Task: estimate the r2SCAN meta-GGA result for Pd$_{5}$Si (space group No. 8).
Answer: field gradient Vzz (Si) -3.24 ×10²¹ V/m² and field gradient's asymmetry (Si) 0.60